Computed values

| Compound | Space group | Case | Functional | Remark | Result |
|---|---|---|---|---|---|
| α-Al2O3 | - | F dopant on an O site next to an interstitial H atom, spin-1/2 center with charge +1 and roughly C1 symmetry | DD-PBE0 on HSE06 geometries | this charge is never the stable one | net spin magnetization summed over all Al sites 0.01 electrons; net spin magnetization summed over all F sites 0.03 electrons; net spin magnetization summed over all H sites 0.67 electrons; net spin magnetization summed over all O sites 0.28 electrons |
| wurtzite AlN | No. 186 | Ge dopant on a N site, +2 charge state, S = 3/2, near-C3v symmetry | DD-PBE0 on HSE06 geometries | - | net spin magnetization summed over all Al sites 0.66 electrons; net spin magnetization summed over all Ge sites 1.41 electrons; net spin magnetization summed over all N sites 0.93 electrons |